DFT results

Q: What does HSE06 give for the (100) AgBiSF₂ surface (Cmcm) (3.8 Å thin film)?
A: The γ_surf is 0.12 J/m^2.

Task: estimate the r2SCAN result for the (001) RhAsS surface (P2₁3) (5.8 Å thin film).
Answer: γ_surf 1.12 J/m^2

Task: estimate the HISS result for the (100) GdPd₂Si surface (Pnma) (11.0 Å thin film) (remark: doubtful: it includes the strain energy of another functional's geometry).
Answer: γ_surf 1.68 J/m^2

Q: What does r2SCAN give for the (010) Ag₂HgGeSSe₃ surface (Cm) (16.6 Å thin film)?
A: The γ_surf is 0.31 J/m^2.

Q: What does MACE-MPA-0 (machine-learned potential) give for the (001) surface of V10Mo (C2/m) (16.8 Å film)?
A: The γ_surf is 3.04 J/m^2.

Task: estimate the r2SCAN result for the (110) HfPdNi surface (I4mm) (11.6 Å thin film).
Answer: γ_surf 1.70 J/m^2

Q: What does r2SCAN give for the (100) ordered Sb₂Se₀.₅Te₂.₅ surface (Imm2) (8.7 Å thin film)?
A: The γ_surf is 0.06 J/m^2.

Task: estimate the vdW-DF3-opt2 result for the (112̄0) TaWMo₂C₄ surface (P3m1) (7.3 Å thin film) (remark: doubtful: it includes the strain energy of another functional's geometry).
Answer: γ_surf 3.67 J/m^2

Q: What does PBEsol give for the (100) TaSi₂C₃ surface (I4̄m2) (7.9 Å thin film)?
A: The γ_surf is 2.04 J/m^2.

Task: estimate the WC result for the (112̄0) RuCoCu₂Al₆ surface (P3m1) (4.1 Å thin film) (remark: doubtful: it includes the strain energy of another functional's geometry).
Answer: γ_surf 1.84 J/m^2

Task: estimate the HSE06 result for the (112̄0) BaNiCu₂ surface (R3̄m) (6.2 Å thin film) (remark: doubtful: it includes the strain energy of another functional's geometry).
Answer: γ_surf 0.84 J/m^2

Task: estimate the PBEsol result for the (101̄0) Y₄Zn₃Al surface (R3̄m) (5.8 Å thin film).
Answer: γ_surf 1.33 J/m^2

Task: estimate the vdW-DF-C09 result for the (110) Co₄Ni surface (I4/m) (11.6 Å thin film) (remark: doubtful: it includes the strain energy of another functional's geometry).
Answer: γ_surf 3.65 J/m^2

Q: What does BEEF-vdW give for the (010) Pd₂P surface (Cmc2₁) (8.3 Å thin film) (remark: doubtful: it includes the strain energy of another functional's geometry)?
A: The γ_surf is 0.98 J/m^2.

Task: estimate the LDA result for the (100) Nb₆MoCr surface (I4/mmm) (11.3 Å thin film) (remark: doubtful: it includes the strain energy of another functional's geometry).
Answer: γ_surf 2.75 J/m^2

Q: What does PBEsol give for the (101) surface of CaMg2Cu4 (I4/mcm) (11.1 Å film)?
A: The γ_surf is 1.11 J/m^2.

Q: What does HSE06 give for the (100) surface of Li5CuO4 (P-1) (13.2 Å film)?
A: The γ_surf is 0.58 J/m^2.

Task: estimate the r2SCAN result for the (010) AlSb surface (Cm) (9.6 Å thin film) (remark: doubtful: it includes the strain energy of another functional's geometry).
Answer: γ_surf 0.19 J/m^2

Q: What does r2SCAN give for the (101) surface of V5Cr4Zn (P4/mmm) (5.7 Å film)?
A: The γ_surf is 3.12 J/m^2.

Task: estimate the HSE06 result for the (110) surface of RuPtNi2Al4 (P4mm) (8.5 Å film) (remark: doubtful: it includes the strain energy of another functional's geometry).
Answer: γ_surf 1.73 J/m^2

Task: estimate the PBEsol result for the (100) surface of LaIrAuAl5 (Imm2) (10.3 Å film).
Answer: γ_surf 1.45 J/m^2

Q: What does PBEsol+U give for the (100) Cs₃VO₂S₂ surface (Imm2) (6.5 Å thin film) (remark: doubtful: it includes the strain energy of another functional's geometry)?
A: The γ_surf is 0.08 J/m^2.

Task: estimate the HISS result for the (10-10) surface of Pt3Pd2Zn4 (P-3m1) (11.1 Å film) (remark: doubtful: it includes the strain energy of another functional's geometry).
Answer: γ_surf 1.70 J/m^2

Task: estimate the HSE03 result for the (100) surface of TaNbWSi6 (Fmm2) (6.9 Å film) (remark: doubtful: it includes the strain energy of another functional's geometry).
Answer: γ_surf 2.32 J/m^2